[r2SCAN] Y₄CS₃ (No. 65): plasma frequency = 3.62 eV, rms Fermi velocity = 6.16 ×10⁵ m/s, resistivity times mean free path = 24.4 ×10⁻¹⁶ Ω m², lowest plasma frequency = 3.56 eV, highest plasma frequency = 3.68 eV, resistivity times mean free path along best axis = 23.0 ×10⁻¹⁶ Ω m²